DFT results

DD-PBE0 predicts that (O$_2$)_i in a-InGaZnO$_4$ (site bordering a void, molecular O$_2$ with S = 1 for q = 0, O–In bond length 2.63 Å, other O without metal bonds) (remark: a learned potential made the glass; not checked against measurements, and a related check on crystals missed; one site in one model) has a (0/2−) charge transition level below the CBM of 0.73 eV, a (0/−) charge transition level below the CBM of 0.59 eV and a (−/2−) charge transition level below the CBM of 0.87 eV.
DD-PBE0 predicts that H_i defect in amorphous In-Zn oxide, cation ratio In:Zn = 1:1 (162-atom cell, configuration 3) (remark: a learned potential made the glass; not checked against measurements) has a position of the (+1/-1) defect level below the bottom of the conduction band (energetically most favourable site for each charge, hydride centres only at -1) of -1.02 eV and an E$_C$ − ε(+1/-1) with each charge state at its lowest-energy site of -0.80 eV.